formula, symmetry, case, method, result
AgCu2PS4, Pmn2_1, S 2p3/2 photoelectron line, DFT-HSE06, core-electron binding energy (CEBE) measured from the VB top 161.60 eV
AgSnO(AsO4), C2/c, O 1s photoelectron line, DFT-HSE06, core-electron binding energy (CEBE) measured from the VB top 528.43 eV
M-LiTa3O8, -, O 1s photoelectron line, DFT-HSE06, core-electron binding energy (CEBE) measured from the VB top 526.49 eV
Sb4Se3S3, P21/m, "Sb 3d core level, reference: antimony, in space group 166", DFT-r2SCAN, core-electron binding energy (CEBE) measured from the VB top 528.55 eV; core-level shift (CLS) 0.35 eV; initial-state contribution to the core-level shift -0.31 eV; final-state contribution to the core-level shift 0.66 eV
BeZnGe2As4, I-4, As 3d5/2 photoelectron line, DFT-HSE06, core-electron binding energy (CEBE) measured from the VB top 40.30 eV
ordered Ga0.25Al0.75Sb, P-43m, "Sb 3d photoelectron line, reference: antimony, in space group 166", DFT-r2SCAN, core-electron binding energy (CEBE) measured from the VB top 527.44 eV; core-level shift (CLS) -0.76 eV; initial-state contribution to the core-level shift -1.26 eV; final-state contribution to the core-level shift 0.50 eV
Ag3PO4, P-43n, "O 1s core level, reference: IrO2, in space group 136", DFT-r2SCAN, core-electron binding energy (CEBE) measured from the VB top 530.11 eV; core-level shift (CLS) 0.11 eV; initial-state contribution to the core-level shift -1.70 eV; final-state contribution to the core-level shift 1.81 eV
forsterite (Mg2SiO4), Pnma, "Si 2p core level, reference: silicon, in space group 227", DFT-r2SCAN, core-electron binding energy (CEBE) measured from the VB top 99.27 eV; core-level shift (CLS) 0.48 eV; initial-state contribution to the core-level shift -1.93 eV; final-state contribution to the core-level shift 2.41 eV
Hf3GeO8, I-42m, Ge 3d5/2 core level, DFT-HSE06, core-electron binding energy (CEBE) measured from the VB top 28.32 eV
gamma-InSe, R3m, Se 3d5/2 core level, DFT-HSE06, core-electron binding energy (CEBE) measured from the VB top 53.06 eV
β-MoSi2, P6222, Si 2p3/2 core level, DFT-HSE06, core-electron binding energy (CEBE) measured from the VB top 100.12 eV
BaNi4O8, R-3m, Ba 3d5/2 photoelectron line, r2SCAN+U, core-electron binding energy (CEBE) measured from the VB top 777.92 eV
SrNi2S4, P2_1/m, "Ni 2p photoelectron line, reference: NiAl, in space group 221", DFT-r2SCAN, core-electron binding energy (CEBE) measured from the VB top 852.62 eV; core-level shift (CLS) -0.18 eV; initial-state contribution to the core-level shift -0.63 eV; final-state contribution to the core-level shift 0.45 eV
perovskite bismuth indate, Pna2_1, Bi 4f7/2 photoelectron line, DFT-HSE06, core-electron binding energy (CEBE) measured from the VB top 155.40 eV
CaV2O4, P2_1/c, Ca 2p3/2 photoelectron line, r2SCAN+U, core-electron binding energy (CEBE) measured from the VB top 347.42 eV
Lu2O3, Ia-3, "O 1s core level, reference: IrO2, in space group 136", DFT-r2SCAN, core-electron binding energy (CEBE) measured from the VB top 528.05 eV; core-level shift (CLS) -1.95 eV; initial-state contribution to the core-level shift -3.69 eV; final-state contribution to the core-level shift 1.74 eV